At the BEEF-vdW on rescaled rev-vdW-DF2 geometries level, Pd in place of one Si atom 2.8 Å below the Si/Ti-terminated C54-TiSi2(131) surface (axes a < b < c) (remark: the same calculation in rev-vdW-DF2 missed its lab check on pure metals) shows a substitution energy of Pd for Si relative to bulk Pd and bulk Si of 0.84 eV and a segregation energy E_seg with respect to the same type of site at a depth of 4.6 Å (negative if this site is favoured) of -0.43 eV.
At the r2SCAN+rVV10 on rescaled rev-vdW-DF2 geometries level, Pd substituting for one Ti atom at a depth of 1.3 Å in Al-terminated Al3Ti(110) (remark: the same calculation in rev-vdW-DF2 missed its lab check on pure metals) shows a substitution energy of Pd for Ti relative to bulk Pd and bulk Ti of 0.28 eV and a segregation energy E_seg with respect to the same type of site at a depth of 4.0 Å (negative if this site is favoured) of 0.24 eV.
According to BEEF-vdW on rescaled rev-vdW-DF2 geometries, the Si-terminated hexagonal MoSi2(10-11) surface with one Si atom 4.5 Å below it replaced by Ag (remark: the same calculation in rev-vdW-DF2 missed its lab check on pure metals) has a substitution energy of Ag for Si relative to bulk Ag and bulk Si of 2.74 eV.